Computed values

HISS gives a sheet of MoVS3Se [Pm] (1 layer) (remark: doubtful) a work function of 6.20 eV.

DFT-HSE06 gives tetragonal ZnZr$_5$ (110) [P4/mmm] (slab thickness = 8.9 Å) a work function of 3.95 eV.

rVV10 gives a two-dimensional crystal of monoclinic Sn$_4$TiSe$_{10}$ [C2/m] (layer number N = 1) a work function of 5.90 eV.

DFT-PBEsol predicts that orthorhombic Ni$_4$CoFe (110) [Pmm2] (slab thickness = 4.0 Å) has a work function of 5.13 eV.

MS-B86bl predicts that tetragonal Al$_2$CuNi$_3$ (110) [P4/mmm] (slab thickness = 8.2 Å) has a work function of 4.68 eV.

DFT-r2SCAN predicts that rhombohedral NbZr$_3$C$_2$N$_2$ (11$\bar{2}$0) [R$\bar{3}$m] (slab thickness = 8.1 Å) has a work function of 2.85 eV.

DFT (LDA) predicts that hexagonal AgSrP (11$\bar{2}$0) [P6$_3$/mmc] (slab thickness = 6.5 Å) has a work function of 3.96 eV.

DFT (LDA) gives a (10$\bar{1}$0)-oriented slab of MnTiBa$_2$Se$_6$ (~12 Å thick) (remark: not the ground state; doubtful) a work function of 4.29 eV.